First-principles data

| compound | case | method | remark | energy change on dissociation at 0 K [eV] |
|---|---|---|---|---|
| the gas-phase dissociation B(NCO)3⁻ → B(NCO)2⁻ + NCO | - | ωB97M-V//ωB97X-D3(BJ) | not checked against measurements | 4.94 |
| gas-phase dissociation GeCl4(NMe3)⁻ (in loosely held pieces) → GeCl3(NMe3)⁻ (as loosely held pieces) + Cl | - | ωB97M-V//ωB97X-D3(BJ) | not checked against measurements | 1.94 |
| gas-phase dissociation TeCl(OMe)⁻ → Te(OMe) + Cl⁻ | - | ωB97M-V//ωB97X-D3(BJ) | not checked against measurements | 1.10 |
| gas-phase dissociation CrO2H(OiPr)⁻ → CrO2(OiPr) + H⁻ | - | ωB97M-V//ωB97X-D3(BJ) | not checked against measurements; the double hybrid and the other functionals disagree | 4.22 |
| gas-phase dissociation CF3C≡CF⁺ → CF3⁺ + C2F | parent molecule: tetrafluoropropyne | ωB97M-V//ωB97X-D3(BJ) | not checked against measurements | 2.79 |
| gas-phase dissociation SnMe(NMe2)2⁺ → Sn(NMe2)2 + CH3⁺ | - | ωB97M-V//ωB97X-D3(BJ) | not checked against measurements | 4.63 |
| splitting of AlF(OH)2⁺ in vacuum into neutral AlF(OH) and the OH cation | - | ωB97M-V//ωB97X-D3(BJ) | not checked against measurements | 7.09 |
| the gas-phase dissociation MoCl(CO)3⁺ → MoCl(CO)2 + CO⁺ | - | ωB97M-V//ωB97X-D3(BJ) | not checked against measurements; a ground state's spin is unsure | 7.75 |
| gas-phase dissociation HfCl3(OSiMe3)⁺ → HfCl2(OSiMe3)⁺ (rearranged) + Cl | - | ωB97M-V//ωB97X-D3(BJ) | not checked against measurements | 2.21 |
| the gas-phase dissociation HfH2F2⁻ → HfHF2 + H⁻ | - | ωB97M-V//ωB97X-D3(BJ) | not checked against measurements | 3.01 |
| gas-phase dissociation SbH2(OiPr)⁻ → SbH2 + OiPr⁻ | - | ωB97M-V//ωB97X-D3(BJ) | not checked against measurements | 1.11 |
| gas-phase dissociation SiMeBr2⁺ → SiBr2 + CH3⁺ | - | ωB97M-V//ωB97X-D3(BJ) | not checked against measurements | 4.63 |